formula; case; theory; remark; result
BOC(CH3)(CHC(CH3)(O)) adsorbed on Ru(0001); -; rev-vdW-DF2; some starts fell apart, so it may be short-lived; "net Bader charge of the adsorbate -0.53 e; Δφ on adsorption at 1.02 nm² per adsorbate -0.58 eV; highest harmonic vibrational frequency of the adsorbate 3039 cm-1"
CF₄ precursor or reactant on a dried a-SiO₂ film surface with strained, exposed Si and 1.4 free OH/nm²; coverage 0.69 per nm², intact; r2SCAN+rVV10; "one small patch, and a learned potential made the glass; the surface is metastable, as it has a lower form"; "net Bader charge of the adsorbate -0.02 e; vacuum-level change caused by the adsorbate -0.01 eV"